At the MACE-MPA-0 (machine-learned potential) level, KTlCdSnTe₄(010) (I222) (16.8 Å film) shows a specific surface energy of 0.09 J m-2.

At the PBEsol level, a film with its surfaces parallel to the (0001) planes of La₂Pt₆Zn (about 12 Å thick (on the ordered crystal's own axes), with Ir for the outermost Pt) shows a WF of 5.50 eV.